Simulation summary

| Crystal | Space group | Functional | Energy of mixing from Ge3Si5 and Ge3Sn5 in the I-42m structure [meV/atom] |
|---|---|---|---|
| Ge3SnSi4 | Cm | PBEsol | 26.91 |
| Ge₃Sn₄Si | #121 | PBEsol | 30.03 |